gas-phase CH4 activation by MoBr4 through oxidative addition to yield MoH(CH3)Br4 by ωB97X-D3(BJ) -> Hirshfeld charge on the Mo in the first reactant 0.49 e, C-H distance (reacting bond in the second reactant) 1.10 Å, C-H Mayer bond order (reacting bond in the second reactant) 1.00, Hirshfeld charge on the C in the second reactant -0.17 e